Task: estimate the DD-PBE0 on HSE06 geometries result for a P dopant on a Si site complexed with a missing Si atom in 3C-CSi (#216) (3C polytype, charge 0, spin 3/2, about Cs symmetry, nucleus: Si with 4 C at 1.84 to 1.90 Å, 3.72 Å from the atom with the most spin, mean of 2 alike) (remark: the isotropic part lacks core polarization).
Answer: ²⁹Si isotropic hyperfine coupling constant 8.64 MHz and silicon-29 dipolar hyperfine coupling constant (A∥ − A_iso)/2 0.15 MHz

Task: estimate the DD-PBE0 on HSE06 geometries result for a substitutional In atom complexed with a Cr interstitial in c-Si (charge +1, spin 2, about Cs symmetry, nucleus: Si with 4 Si at 2.33 to 2.41 Å and 1 Cr at 2.56 Å, 2.56 Å from the atom with the most spin) (remark: the isotropic part lacks core polarization).
Answer: ²⁹Si isotropic hyperfine coupling constant 7.62 MHz and silicon-29 dipolar hyperfine coupling constant (A∥ − A_iso)/2 0.82 MHz